1. nickel monosilicide (Pmmn), (001) surface, 14.0 Å film: DFT-PBE WF 4.64 eV [expt.: NiSi (Pnma): work function = 4.82 eV]
2. Ga3AsSb2 (Imm2), (100) surface, 6.3 Å film: WC (remark: doubtful: it includes the strain energy of another functional's geometry) surface energy 0.62 J/m2